Simulation summary

Within r2SCAN, Sc4AlN5 (C2/m, No. 12) (remark: doubtful: it includes the strain energy of another functional's geometry) is found to have an E_f of -1.99 eV/atom.

Within PBE, Ir_{Ru} in RuNiAgAl2 (I4mm, No. 107) (sublattice concentration 1/5) is found to have a unit cell dimension a of 3.152 angstrom, a unit-cell parameter c of 14.42 angstrom, an average nearest-neighbor distance at the 9-coordinate dopant site of 2.696 angstrom and a per-atom volume change ΔV/V0 of 0.206 %.

Neutral Va_{Ga} in In3GaSe4 (P3m1, No. 156) (supercell of 32 atoms) was studied in PBE+D3(BJ) (remark: doubtful: the moment doesn't fit the electron count, so bands are partly filled on this k-mesh), where its theoretical gap between the highest occupied and lowest unoccupied levels equals 0.000 eV.

Within rSCAN, Na2LiGa3S3Se3 (P31m, No. 157) (remark: doubtful: it includes the strain energy of another functional's geometry) is found to have an E_f of -0.93 eV/atom.

A (100) film of iridium monosilicide (approx. thickness 8 Å, C instead of the outermost Si) was studied in optB86b-vdW, where its work function φ equals 5.48 eV.

CsRbGe2Cl6 (Pm, No. 6) was studied in PBEsol, where its electron band mass equals 1.17 m0.

SnHfO3 (R-3, No. 148) was studied in r2SCAN+rVV10, where its unit cell dimension a equals 5.365 angstrom, its unit-cell parameter c equals 20.28 angstrom, its theoretical density equals 6.803 g/cm³, its average nearest-neighbour interatomic distance equals 2.086 angstrom and its average interlayer spacing equals 6.761 angstrom.

LaY (P-6m2, No. 187) was studied in PBEsol, where its atomic volume equals 32.8 Å³/atom.